monoclinic HfO₂, pair made of S substituting for O and Ta substituting for Hf, charge -1, spin 1, on the O site with 3 Hf at a mean 2.08 Å, about C1 symmetry, nucleus: O with 3 Hf at 2.13 to 2.18 Å and 1 Ta at 2.19 Å, 2.19 Å from the atom with the most spin by DD-PBE0 on HSE06 geometries -> isotropic ¹⁷O hyperfine coupling a -0.16 MHz, axial ¹⁷O hyperfine coupling b (A∥ = a + 2b) 2.37 MHz, quadrupole coupling eQVzz/h of ¹⁷O 0.64 MHz, net spin on the atom (in its Voronoi cell) 0.082 electrons